DFT results

La2Sn [Pnma, No. 62] was studied in DFT (r2SCAN), where its Drude plasma energy ħΩ_p equals 1.79 eV, its Fermi-surface rms average of vF equals 2.29 ×10⁵ m/s, its resistivity–mean free path product (ρλ) equals 38.0 ×10⁻¹⁶ Ω m², its minimum unscreened plasma frequency equals 1.70 eV, its highest plasma frequency ωp in any direction equals 1.90 eV and its ρλ product along the best axis equals 32.7 ×10⁻¹⁶ Ω m².
BaMg2S3 [Immm, No. 71] was studied in DFT (r2SCAN), where its r2SCAN gap without SOC equals 2.40 eV.
Within DFT (r2SCAN), AlRuF6 [R-3, No. 148] is found to have an EFG tensor eigenvalue Vzz for Al of -0.172 ×10²¹ V/m², a η of the EFG at Al of 0.00, a magnitude of CQ(Al) of 0.610 MHz, a max. NQR freq. (Al) of 0.183 MHz, an EFG tensor eigenvalue Vzz for Ru of 20.3 ×10²¹ V/m² and a η of the EFG at Ru of 0.00.
Within DFT (r2SCAN), MoMn4Ir [F-43m] is found to have an electronic density of states at the Fermi level N(EF) of 0.75 per eV per atom.
Within r2SCAN shifted to the HSE06 gap, cubic strontium germanate is found to have an optical absorption coefficient for vertical transitions at a wavelength of 589 nm of 0.00 per μm and a theoretical maximum power conversion efficiency of a 0.5 μm thick solar cell from direct absorption of 5.4 %.
SrV7O12 [C2/m] was studied in r2SCAN+U, where its Sr-4d N(EF) per eV per Sr atom equals 0.014, its V-3d N(EF) per eV per V atom equals 0.37 and its O-2p N(EF) per eV per O atom equals 0.062.
Within r2SCAN+rVV10 shifted to the HSE06 gap, Zn2(TeO3)Br2 [Pccn, No. 56] is found to have an optical absorption edge at 1 μm⁻¹ (direct transitions only) of 4.60 eV, a theoretical absorption edge offset above Eg of 0.05 eV, an optical absorption edge at 10 μm⁻¹ (direct transitions only) of 4.67 eV, an optical absorption coefficient for vertical transitions at a wavelength of 589 nm of 0.00 per μm and a theoretical maximum power conversion efficiency of a 0.5 μm thick solar cell from direct absorption of 0.0 %.
Within r2SCAN+rVV10, Ba2BeUS5 [Cmc21] is found to have a maximum spin moment within an atomic sphere of 1.88 μ_B and a relative energy of the lowest-lying non-altermagnetic spin structure (lowest altermagnet taken as zero) of -0.5 meV per magnetic atom.
Zr2IrAu [Amm2] was studied in DFT (r2SCAN), where its L* (CIELAB colour) equals 76, its redness (a*) equals 1, its CIELAB b* equals 1 and its colour coordinate C* (CIELAB) equals 2.
Fe3Zn [P2/m] was studied in DFT (r2SCAN), where its minimum Fe–Fe interatomic distance equals 2.48 Å and its minimum Zn–Zn interatomic distance equals 2.48 Å.
Within DFT (r2SCAN), LiEuPS4 [I41/acd, No. 142] is found to have a saturation magnetization of 0.50 T.
Mg3Pt12Al [P4/mmm, No. 123] was studied in DFT (r2SCAN), where its Fermi-level DOS including spin-orbit effects equals 0.88 per eV per atom and its cohesion energy calculated with SO coupling equals 5.02 eV per atom.
Within r2SCAN+U+rVV10, AgFeBr4 [P-42c, No. 112] is found to have a mean local plus induced spin moment per Fe atom of 5 μ_B.
Within r2SCAN+rVV10, Ca6RuTe2 [P-62m, No. 189] is found to have a theoretical E_gap of 0.00 eV.
VMo5 [Cmmm, No. 65] was studied in DFT (r2SCAN), where its V 3d PDOS per atom integrated over occupied states equals 3.8, its centroid of the occupied V 3d PDOS (EF = 0) equals -1.87 eV, its Mo 4d PDOS per atom integrated over occupied states equals 5.2 and its centroid of the occupied Mo 4d PDOS (EF = 0) equals -2.77 eV.
Y5Ir4Cu [P4/mmm, No. 123] was studied in DFT (r2SCAN), where its formation energy per atom equals -0.75 eV per atom.